{"formula": "bare Cu(111)", "case": "reaction HfCp2Me2 → HfC11H13* + CH3* (HfCp2Me2 = bis(cyclopentadienyl)dimethylhafnium) at a full inhibitor layer of acetylacetone (enol) (bound by Hacac → C5H7O2* + ½ H2; 2.7 per nm²), less one molecule per cell,, 1.48 nm² cell, gas at 10 Pa", "xc": "transition-state theory on r2SCAN+rVV10", "remark": "not checked against measurements; a lower path may exist; from a constrained structure, not a true saddle; the inhibitors move aside, over an unknown barrier; with estimated vibrations", "Arrhenius Ea of the reaction from the adsorbed state at 250 °C [eV]": 0.94, "lg(A/s⁻¹) for the forward reaction of the adsorbed reactant, T = 250 °C": 12.0, "log k (base 10, k in s⁻¹) for the surface reaction from the adsorbed state at 250 °C": 3.0, "log10 of the back-reaction rate constant in s⁻¹ at 250 °C": 6.1, "log10 of the site-normalized forward reaction rate in s⁻¹ at 250 °C, treating the reaction as irreversible": -1.9}
{"formula": "amorphous Al2O3 with 7.2×10¹⁴ OH/cm²", "case": "reaction acetone → acetone* (bound by its C and its O, with one of the surface's OH pulled off it and onto the C in the product's settled form), 1.11 nm² cell, gas at 10 Pa", "xc": "transition-state theory on ωB97M-V//r2SCAN+rVV10", "remark": "r2SCAN+rVV10 missed its lab check on sticking probabilities; a lower path may exist; includes a surface proton's move; one patch of a glass that a learned potential made; the slab has a lower form", "Arrhenius Ea of the reaction from the adsorbed state at 250 °C [eV]": 1.18, "log k (base 10, k in s⁻¹) for the surface reaction from the adsorbed state at 250 °C": 0.6, "log10 of the site-normalized forward reaction rate in s⁻¹ at 250 °C, treating the reaction as irreversible": -3.0}